Computed values

| Crystal | System | Theory | Remark | Result |
|---|---|---|---|---|
| low-density non-crystalline InGaZnO4 (mass density 4.75 g/cm³) | O atom (of a hydroxyl; neighbours In at 2.06 Å (which has 4 O), In at 2.30 Å (5 O); H at 0.968 Å; 0.97 Å from the defect) at interstitial H (charge +1; as a hydroxyl; nearest metals In at 2.6 Å, In at 2.6 Å, Zn at 3.7 Å, Zn at 3.7 Å and Zn at 3.8 Å) | HSE06 on r²SCAN geometries | such values missed their lab check; a learned potential made the glass | C_Q (e²qQ/h) of ¹⁷O 8.00 MHz; electric field gradient asymmetry parameter 0.64 |
| amorphous indium gallium zinc oxide with an atomic ratio of In:Ga:Zn = 2:1:1 | O atom (bonded to 2 In and 1 Ga; 3.98 Å from the defect) at interstitial H (charge -1; as a hydroxyl; nearest metals Ga at 2.4 Å, Zn at 2.5 Å, In at 2.6 Å, Zn at 2.7 Å and Ga at 3.1 Å) | LAK on r²SCAN geometries | such values missed their lab check; a learned potential made the glass; metals trap two of the electrons, and in HSE06 such forms are almost never as stable as charge +1; includes a lasting rearrangement of the glass | C_Q (e²qQ/h) of ¹⁷O 4.26 MHz |
| amorphous indium gallium zinc oxide with an atomic ratio of In:Ga:Zn = 3:1:2 | O atom (bonded to 3 In and 1 Zn at 2.10 to 2.38 Å), quenched, defect-free, sample ID 4 | r²SCAN | such values missed their lab check; a learned potential made the glass | C_Q (e²qQ/h) of ¹⁷O 3.43 MHz; electric field gradient asymmetry parameter 0.54 |
| amorphous indium gallium zinc oxide with an atomic ratio of In:Ga:Zn = 2:2:1 | O atom (bonded to 2 In and 1 Ga; 3.32 Å from the defect) at interstitial H (charge -1; as a hydroxyl; nearest metals Zn at 2.5 Å, In at 2.6 Å, In at 2.6 Å, Zn at 2.9 Å and Ga at 3.0 Å) | r²SCAN | such values missed their lab check; a learned potential made the glass; metals trap two of the electrons, and in HSE06 such forms are almost never as stable as charge +1; includes a lasting rearrangement of the glass | C_Q (e²qQ/h) of ¹⁷O 5.96 MHz; electric field gradient asymmetry parameter 0.15 |
| amorphous indium gallium zinc oxide with an atomic ratio of In:Ga:Zn = 1:2:1 | O atom (bonded to 1 In, 1 Ga and 1 Zn; 3.37 Å from the defect) at an O vacancy holding one H (charge -1; as H on metal; the missing O was bonded to 1 In, 2 Ga and 1 Zn; nearest metals Ga at 1.6 Å, In at 1.8 Å, Ga at 2.1 Å, Zn at 2.6 Å and Zn at 3.6 Å) | LAK on r²SCAN geometries | such values missed their lab check; a learned potential made the glass; metals trap two of the electrons, and in HSE06 such forms are almost never as stable as charge +1 | C_Q (e²qQ/h) of ¹⁷O 4.36 MHz |
| Ga2O3 (amorphous) | O atom (bonded to 3 Ga; 3.62 Å from the defect) (the higher in coupling of 2 such) at interstitial H (charge -1; as a hydroxyl; nearest metals Ga at 2.4 Å, Ga at 2.7 Å, Ga at 2.8 Å, Ga at 2.9 Å and Ga at 3.1 Å) | HSE06 on r²SCAN geometries | such values missed their lab check; a learned potential made the glass; metals trap two of the electrons, and in HSE06 such forms are almost never as stable as charge +1 | C_Q (e²qQ/h) of ¹⁷O 6.29 MHz |
| amorphous indium gallium zinc oxide with an atomic ratio of In:Ga:Zn = 4:2:3 | O atom (bonded to 3 In and 1 Ga; 3.05 Å from the defect) at an O vacancy holding one H (charge +1; as H on metal; the missing O was bonded to 3 In; nearest metals In at 2.0 Å, In at 2.2 Å, In at 2.2 Å, Ga at 3.0 Å and Zn at 3.1 Å) | r²SCAN | such values missed their lab check; a learned potential made the glass | C_Q (e²qQ/h) of ¹⁷O 2.75 MHz; electric field gradient asymmetry parameter 0.87 |
| a-GaZnO (Ga:Zn = 1:2) | O atom (bonded to 4 Zn; 3.17 Å from the defect) at an O vacancy (charge +2; the missing O was bonded to 1 Ga and 3 Zn; nearest metals Ga at 2.1 Å, Zn at 2.2 Å, Zn at 2.4 Å, Zn at 3.1 Å and Zn at 3.1 Å) | HSE06 on r²SCAN geometries | such values missed their lab check; a learned potential made the glass | C_Q (e²qQ/h) of ¹⁷O 2.19 MHz |
| a-InGaO (In:Ga = 3:1) | O atom (bonded to 1 In and 2 Ga; 3.52 Å from the defect) at interstitial H (charge -1; as a hydroxyl; nearest metals Ga at 2.5 Å, Ga at 2.5 Å, In at 2.5 Å, In at 2.6 Å and In at 2.7 Å) | LAK on r²SCAN geometries | such values missed their lab check; a learned potential made the glass; metals trap two of the electrons, and in HSE06 such forms are almost never as stable as charge +1 | C_Q (e²qQ/h) of ¹⁷O 4.31 MHz |
| a-InGaO (In:Ga = 1:5) | O atom (bonded to 3 Ga; 3.24 Å from the defect) at interstitial H (charge +1; as a hydroxyl; nearest metals Ga at 2.4 Å, Ga at 2.6 Å, In at 2.7 Å, Ga at 2.9 Å and Ga at 3.6 Å) | r²SCAN | such values missed their lab check; a learned potential made the glass | C_Q (e²qQ/h) of ¹⁷O 4.47 MHz; electric field gradient asymmetry parameter 0.73 |
| amorphous In-Ga-Zn oxide (In:Ga:Zn = 1:4:1) | O atom (bonded to 4 Ga at 1.93 to 2.16 Å), defect-free, quenched sample 2 | r²SCAN | such values missed their lab check; a learned potential made the glass | C_Q (e²qQ/h) of ¹⁷O -2.89 MHz; electric field gradient asymmetry parameter 0.18 |
| amorphous In-Ga-Zn oxide (In:Ga:Zn = 1:3:6) | O atom (bonded to 1 In, 1 Ga and 1 Zn; 3.63 Å from the defect) at an O vacancy (charge +2; the missing O was bonded to 1 In, 1 Ga and 1 Zn; nearest metals Ga at 2.3 Å, Zn at 2.4 Å, In at 2.5 Å, Ga at 2.7 Å and Zn at 3.2 Å) | LAK on r²SCAN geometries | such values missed their lab check; a learned potential made the glass | C_Q (e²qQ/h) of ¹⁷O 5.37 MHz |
| amorphous indium gallium zinc oxide with an atomic ratio of In:Ga:Zn = 1:1:2 | O atom (bonded to 2 Ga and 1 Zn; 3.27 Å from the defect) at an O vacancy (charge +2; the missing O was bonded to 2 Ga and 1 Zn; nearest metals Ga at 1.7 Å, Zn at 1.9 Å, Ga at 1.9 Å, Zn at 3.3 Å and In at 3.3 Å) | r²SCAN | such values missed their lab check; a learned potential made the glass; the structure isn't a minimum in HSE06; includes a lasting rearrangement of the glass | C_Q (e²qQ/h) of ¹⁷O 5.60 MHz; electric field gradient asymmetry parameter 0.21 |
| amorphous indium gallium zinc oxide with an atomic ratio of In:Ga:Zn = 1:3:2 | O atom (bonded to 2 Ga and 2 Zn; to 2 Ga and 1 Zn without the defect; 2.68 Å from the defect) at interstitial H (charge -1; as a hydroxyl; nearest metals Ga at 2.4 Å, Ga at 2.5 Å, Zn at 2.6 Å, Zn at 2.7 Å and In at 2.8 Å) | LAK on r²SCAN geometries | such values missed their lab check; a learned potential made the glass; metals trap two of the electrons, and in HSE06 such forms are almost never as stable as charge +1 | C_Q (e²qQ/h) of ¹⁷O -2.87 MHz |
| amorphous indium gallium zinc oxide with an atomic ratio of In:Ga:Zn = 3:2:1 | O atom (bonded to 2 In and 1 Ga; 3.68 Å from the defect) at interstitial H (charge +1; as a hydroxyl; nearest metals In at 2.5 Å, In at 2.7 Å, In at 2.7 Å, In at 2.9 Å and Ga at 2.9 Å) | LAK on r²SCAN geometries | such values missed their lab check; a learned potential made the glass | C_Q (e²qQ/h) of ¹⁷O 5.32 MHz |
| a-InGaO (In:Ga = 1:1) | O atom (bonded to 3 Ga; 3.86 Å from the defect) at interstitial H (charge +1; as a hydroxyl; nearest metals Ga at 2.5 Å, Ga at 2.7 Å, In at 2.7 Å, In at 2.7 Å and Ga at 2.8 Å) | r²SCAN | such values missed their lab check; a learned potential made the glass | C_Q (e²qQ/h) of ¹⁷O 6.61 MHz; electric field gradient asymmetry parameter 0.38 |
| amorphous indium gallium zinc oxide with an atomic ratio of In:Ga:Zn = 4:1:1 | O atom (neighbours In at 2.10 Å (which has 5 O), In at 2.20 Å (6 O), In at 2.24 Å (6 O), In at 2.25 Å (6 O); 2.66 Å from the defect) at interstitial H (charge -1; as H on metal; nearest metals Zn at 1.7 Å, In at 2.3 Å, In at 2.4 Å, In at 2.5 Å and In at 3.0 Å) | LAK on r²SCAN geometries | such values missed their lab check; a learned potential made the glass; usually not the lowest form at this charge; includes a lasting rearrangement of the glass | C_Q (e²qQ/h) of ¹⁷O -2.26 MHz; electric field gradient asymmetry parameter 0.28 |
| In2O3 (amorphous) | O atom (bonded to 3 In at 2.08 to 2.16 Å), quenched, defect-free, sample ID 1 | r²SCAN with semicore states | such values missed their lab check; a learned potential made the glass | C_Q (e²qQ/h) of ¹⁷O 3.91 MHz |